Q: What does r2SCAN+SOC give for NpIr2Si2 (Cmme) (remark: not the ground state)?
A: The average DOS within approximately ±0.4 eV of the Fermi level is 0.767 states/eV per atom, the max. atomic spin moment ms is 3.356 μB and the maximum absolute local orbital moment is 1.751 μB.

Task: estimate the PBEsol result for Mn2Se3 (R-3).
Answer: average DOS within approximately ±0.4 eV of the Fermi level 0.705 states/eV per atom, degree of spin polarisation around EF -20.62 % and max. atomic spin moment ms 2.777 μB

Task: estimate the LDA result for neutral Va(Se) in a sheet of HfVS2Se2 (36-atom cell).
Answer: average DOS within approximately ±0.4 eV of the Fermi level 0.469 states/eV per atom, degree of spin polarisation around EF 33.71 %, net μ_spin per cell 6.303 μB and max. atomic spin moment ms 1.279 μB

Q: What does r2SCAN give for Mn(Co) in MgY2CoC (P4/mmm) (1 in 6)?
A: The average DOS within approximately ±0.4 eV of the Fermi level is 0.507 states/eV per atom.

Task: estimate the PBEsol result for FeCoNi (Pnma).
Answer: average DOS within approximately ±0.4 eV of the Fermi level 1.311 states/eV per atom, degree of spin polarisation around EF -24.83 %, Hill-averaged shear modulus GH 82.14 GPa, polycrystalline Young's modulus (Hill) 219.0 GPa, max. atomic spin moment ms 2.479 μB and ν_VRH 0.333
In the lab, FeCoNi (Fm-3m) shows a Young's modulus of 162 GPa (polycrystal) and a Poisson's ratio of 0.35 (polycrystal). In the lab, FeCoNi (fcc, Fm-3m) shows a shear modulus of 62.1 GPa.

Q: What does MS2 give for Si(O) in ruthenium(IV) oxide (RuO2) (P42/mnm) (1 in 16)?
A: The average DOS within approximately ±0.4 eV of the Fermi level is 0.589 states/eV per atom.

Q: What does HSE06 give for neutral Va(B) (site 1 of 3) in VW3Cr2B4 (C2) (30-atom cell)?
A: The average DOS within approximately ±0.4 eV of the Fermi level is 0.320 states/eV per atom.

Q: What does HSE12s give for Ti(Nb) in TaNb (Fd-3m) (1 in 16)?
A: The average DOS within approximately ±0.4 eV of the Fermi level is 1.208 states/eV per atom.

Task: estimate the LDA result for ZrFeGa (P-62m).
Answer: average DOS within approximately ±0.4 eV of the Fermi level 0.959 states/eV per atom

Q: What does r2SCAN give for neutral Vac(Pt) (next to 5 Sb and 1 Sn) in Pt2SnSb3 (Pm) (24-atom cell)?
A: The average DOS within approximately ±0.4 eV of the Fermi level is 0.353 states/eV per atom.

Task: estimate the r2SCAN result for keithconnite (Pd20Te7).
Answer: average DOS within approximately ±0.4 eV of the Fermi level 0.424 states/eV per atom

Q: What does PBEsol+D3(BJ)-ATM give for Ti2IrAl8 (P4/mmm)?
A: The average DOS within approximately ±0.4 eV of the Fermi level is 0.459 states/eV per atom.

Task: estimate the PBEsol result for a vanadium substitutional on manganese in Mn2Pt9Sn (P4/mmm) (1 in 4).
Answer: average DOS within approximately ±0.4 eV of the Fermi level 0.726 states/eV per atom, degree of spin polarisation around EF 31.04 %, net μ_spin per cell 13.93 μB and max. atomic spin moment ms 3.876 μB

Task: estimate the r2SCAN+SOC result for C substituting for P (site 3 of 5) in Nb8AsP7 (Amm2) (1 in 14).
Answer: average DOS within approximately ±0.4 eV of the Fermi level 0.329 states/eV per atom

Task: estimate the HSE06 result for Ni3Ti-type TiPt3.
Answer: average DOS within approximately ±0.4 eV of the Fermi level 0.244 states/eV per atom

Q: What does HSE12s give for Mn3Si4 (I4/mmm)?
A: The average DOS within approximately ±0.4 eV of the Fermi level is 0.236 states/eV per atom, the degree of spin polarisation around EF is -34.37 % and the max. atomic spin moment ms is 2.985 μB.

Task: estimate the HSE06 result for Zn(Cu) (next to 8 Al and 3 Ni) in Ni2Cu4Al9 (P-3m1) (1 in 12).
Answer: average DOS within approximately ±0.4 eV of the Fermi level 0.187 states/eV per atom

Q: What does PBEsol give for CaLa2SnN (P2/m)?
A: The average DOS within approximately ±0.4 eV of the Fermi level is 0.478 states/eV per atom.

Q: What does r2SCAN give for a neutral Ru vacancy (site 2 of 3) in Sc4Ru3In (P4/mmm) (32-atom cell)?
A: The average DOS within approximately ±0.4 eV of the Fermi level is 0.468 states/eV per atom.

Task: estimate the HSE06 result for neutral Cu(Ga) (5-fold site) in La2Cu4Ga3Sn (P-4m2) (30-atom cell).
Answer: average DOS within approximately ±0.4 eV of the Fermi level 0.431 states/eV per atom

Task: estimate the r2SCAN+SOC result for neutral Cu(Si) in LaCu2GeSi (I4mm) (25-atom cell).
Answer: average DOS within approximately ±0.4 eV of the Fermi level 0.337 states/eV per atom

Task: estimate the r2SCAN result for Ta2RuCo5 (Cmmm).
Answer: average DOS within approximately ±0.4 eV of the Fermi level 0.922 states/eV per atom

Task: estimate the rVV10 result for Ru(Ti) in Ti2Cl3I3 (Amm2) (1 in 8).
Answer: average DOS within approximately ±0.4 eV of the Fermi level 0.855 states/eV per atom, degree of spin polarisation around EF 8.52 %, net μ_spin per cell 0.415 μB and max. atomic spin moment ms 0.150 μB

Task: estimate the r2SCAN+SOC result for Ga4AlBN4Bi2 (Cm).
Answer: average DOS within approximately ±0.4 eV of the Fermi level 0.207 states/eV per atom

Task: estimate the r2SCAN result for W2NCl8 (P-1).
Answer: average DOS within approximately ±0.4 eV of the Fermi level 0.498 states/eV per atom

Q: What does r2SCAN give for neutral Al(Cu) (next to 6 Al, 4 Cu and 2 Ni) in NiCu5Al4 (Cm) (30-atom cell)?
A: The average DOS within approximately ±0.4 eV of the Fermi level is 0.274 states/eV per atom.

Task: estimate the AM05 result for LaRhGa (P63/mmc).
Answer: average DOS within approximately ±0.4 eV of the Fermi level 0.763 states/eV per atom

Task: estimate the r2SCAN+SOC result for Lu(Ba) in BaLaSi2 (P21/m) (1 in 8).
Answer: average DOS within approximately ±0.4 eV of the Fermi level 0.646 states/eV per atom

Q: What does HSE06 give for a neutral O vacancy (site 6 of 8) in CaLa3Ti4O12 (Pm) (40-atom cell)?
A: The average DOS within approximately ±0.4 eV of the Fermi level is 0.302 states/eV per atom.

Task: estimate the PBEsol result for ScAgCuAl (F-43m).
Answer: average DOS within approximately ±0.4 eV of the Fermi level 0.404 states/eV per atom

Q: What does LDA give for Ba2Ag (P31m)?
A: The average DOS within approximately ±0.4 eV of the Fermi level is 1.072 states/eV per atom.

Q: What does r2SCAN give for LaY2InO (P4/mmm)?
A: The average DOS within approximately ±0.4 eV of the Fermi level is 0.660 states/eV per atom.